HSEsol predicts that an Al₂CS(11-20) slab (R3m, No. 160) (10.4 Å film) has an ionization energy of 5.31 eV.
HSE06@PBE gives an ordered Hf₀.₅Zr₀.₅O₂(100) slab (I-4m2, No. 119) (6.0 Å film) an EA of 2.13 eV.
LAK gives ScTiAl2O6 (R3) a maximum local spin moment of 0.868 Bohr magnetons.
rev-vdW-DF2 predicts that an isolated sheet of ordered SnS₀.₂₅Se₀.₅Te₀.₂₅ (Pm, No. 6) (2 layers) has an EA of 3.85 eV.
PBEsol gives a neutral As-on-Ta antisite defect in ordered Ta₀.₅Nb₀.₅As₀.₅P₀.₅ (Imm2, No. 44) (36-atom cell) an average DOS within approximately ±0.4 eV of the Fermi level of 0.311 states/eV per atom.
LDA gives an alpha-quartz-type BeF₂(0001) slab (10.6 Å film) (remark: doubtful: it includes the strain energy of another functional's geometry) a surface energy of 1.36 J/m2.
Experiment gives Ti2N (P42/mnm) a = 4.94, c = 3.03 Å (ε, tetragonal) and a density of 4.91 g/cm³ (X-ray density). PBEsol predicts that epsilon-Ti₂N (P4₂/mnm, No. 136) has a lattice parameter a of 4.904 angstrom, a cell parameter along the c axis of 3.003 angstrom, a density of 5.047 g/cc, an average nearest-neighbour interatomic distance of 2.059 angstrom and a min. internuclear distance of 2.059 angstrom.
PBEsol gives S replacing B (6-fold site) in MnIrB₂P₂ (P1, No. 1) (1 in 12) an average DOS within approximately ±0.4 eV of the Fermi level of 0.377 states/eV per atom, an electron spin polarization in an energy window around EF of -9.63 %, a net μ_spin per cell of 6.133 Bohr magnetons and a maximum local spin moment of 2.075 Bohr magnetons.
SevenNet-0 (machine-learned potential) predicts that a neutral missing As atom (4-fold site) in CsCd₄As₃ (R-3m, No. 166) (32-atom cell, from the pure elements) has a formation energy of 0.82 eV.
PBE predicts that N replacing Se (next to 3 Pt) in SnPtSe₄ (P-3m1, No. 164) (1 in 16) has an average DOS within approximately ±0.4 eV of the Fermi level of 0.253 states/eV per atom.
WC gives FeB-type TiSi an average DOS within approximately ±0.4 eV of the Fermi level of 0.425 states/eV per atom.
PBEsol predicts that Ni replacing Co (13-fold site) in Fe₅Co₄Pt (P4/mmm, No. 123) (12.5% Ni) has an average DOS within approximately ±0.4 eV of the Fermi level of 0.856 states/eV per atom, an electron spin polarization in an energy window around EF of -56.50 %, a net μ_spin per cell of 40.89 Bohr magnetons and a maximum local spin moment of 2.815 Bohr magnetons.
PBEsol gives a CoAg(11-20) slab (R-3m, No. 166) (6.7 Å film) a work function of 4.43 eV.
PBE gives a ThCr2Si2-type ScCo₂Si₂(100) slab (3.7 Å film) a work function of 4.48 eV.
PBEsol predicts that an ordered W₀.₅Mo₀.₅Ge₀.₅Si₁.₅(010) slab (Amm2, No. 38) (9.1 Å film) has an average DOS within approximately ±0.2 eV of the Fermi level of 0.474 states/eV per atom.
PBEsol gives a Zr₂TiN₃(10-10) slab (P-3m1, No. 164) (5.5 Å film) a work function of 3.59 eV.
r2SCAN predicts that a neutral missing As atom (site 2 of 3) in ordered InP₀.₂As₀.₆Sb₀.₂ (Cm, No. 8) (30-atom cell) (remark: doubtful) has a net μ_spin per cell of 0.244 Bohr magnetons and a maximum local spin moment of 0.024 Bohr magnetons.
PBE gives C replacing N (next to 2 Ge) in ordered Na₀.₅Li₀.₅GeSiN₃ (Cm, No. 8) (5.56% C) a lattice parameter a of 5.607 angstrom, a lattice parameter b of 9.718 angstrom, a cell parameter along the c axis of 5.026 angstrom, a ⟨d⟩ from the doped site to its 2 NNs of 1.875 angstrom and a relative change in volume per atom of 0.849 %.
PBEsol predicts that the (110) surface of PdNiGeSi (Pmm2) (7.0 Å film) has a surface energy of 0.97 J/m2.
r²SCAN+D3(BJ) predicts that TiSSe (P3m1, No. 156) has a ΔHf of -1.45 eV/atom.
PBE predicts that Co substituting for W in WMoCuAl5 (P4/mmm) (1 in 4) has an average DOS within approximately ±0.4 eV of the Fermi level of 0.228 states/eV per atom.
LDA predicts that N replacing S (next to 3 Ti) in TiMoS₄ (P-6m2, No. 187) (1 in 16) (remark: doubtful: it includes the strain energy of another functional's geometry) has a substitution energy E_sub of 0.47 eV.
When SiO2 (phase not stated) is measured, the mean surface energy is 0.287 J/m². PBEsol gives a SiO₂(100) slab (P2₁, No. 4) (4.3 Å film) a surface energy of 0.54 J/m2.
PBE+D3(BJ) predicts that VPtSSe₃ (Pm, No. 6) has an avg. interlayer spacing of 5.502 angstrom.